First-principles data

WC run on monoclinic CdCs4Ge2Mg (C2/m, no. 12), lattice parameters set to Cs4MgCdPb2 values finished: calculated band gap = 0.00 eV